Calculated properties

optPBE-vdW gives Ba2GeNAs in P2_1/m (remark: doubtful: the gap is so narrow that the bands may be crossed or inverted) a calculated smallest valence-to-conduction band gap at the same k-point of 0.288 eV.
MS-PBEl gives an ultrathin sheet of AlAsSiS in P3m1 (number of layers: 2) a calculated smallest valence-to-conduction band gap at the same k-point of 2.092 eV.
hybrid DFT (HSE06) gives the (010) CdGaNO surface in Pca2_1 (13.8 Å thick film) a calculated smallest valence-to-conduction band gap at the same k-point of 1.818 eV.
HSE06+D3 predicts that an ultrathin sheet of chloromagnesite (MgCl2) (1-layer slab) has a calculated smallest valence-to-conduction band gap at the same k-point of 7.498 eV and a hole eff. mass (directional harmonic avg.) of 0.943 m_0. Measurements on bulk MgCl2 (R-3m) find a band gap of 9.2 eV.
HISS gives an ultrathin sheet of InSbTe3 in Pnma (number of layers: 2) a calculated smallest valence-to-conduction band gap at the same k-point of 1.530 eV and a hole eff. mass (directional harmonic avg.) of 0.365 m_0.
HISS gives SnZrBr6 in R-3 a calculated smallest valence-to-conduction band gap at the same k-point of 3.011 eV.
DFT-PBEsol predicts that the (11-20) K2Na2HgAs2 surface in R-3m (10.6 Å thick film) has a calculated smallest valence-to-conduction band gap at the same k-point of 0.669 eV.
hybrid DFT (HSE06) gives the (010) ordered Hg0.75Zn0.25S surface in Cm (8.1 Å thick film) a calculated smallest valence-to-conduction band gap at the same k-point of 1.872 eV.